First-principles data

When As2Te3 (space group P-31c) (scheme: MBD-FI, parts: layers) is calculated with HSE06 without dispersion (on r2SCAN+rVV10's structures), the exfoliation energy per unit area from dispersion-uncorrected HSE06 is 0.0 meV/Å².
When LiBiO2(OH)2 (space group C2/m) (scheme: MBD-FI, parts: layers) is calculated with HSE06 without dispersion (on r2SCAN+rVV10's structures), the exfoliation energy per unit area from dispersion-uncorrected HSE06 is 28.4 meV/Å².
We ran HSE06 without dispersion (on r2SCAN+U+rVV10's structures) on cobalt tellurite (space group R-3) (scheme: MBD-FI, parts: layers) and found that its exfoliation energy per unit area from dispersion-uncorrected HSE06 is -3.8 meV/Å².
When Cs5H4 (space group P-3m1) (scheme: MBD-FI, parts: layers) is calculated with HSE06 without dispersion (on r2SCAN+rVV10's structures), the exfoliation energy per unit area from dispersion-uncorrected HSE06 is 19.8 meV/Å².